Calculated properties

- TiSnGe4O12 (C2): DFT (r2SCAN) average distance between Ti and its 6 nearest neighbours 1.993 Å, average distance between Sn and its 6 nearest neighbours 2.067 Å
- Na8Ti3SnO12 (C2): DFT-PBEsol average distance between Ti and its 6 nearest neighbours 1.996 Å, average distance between Sn and its 6 nearest neighbours 2.087 Å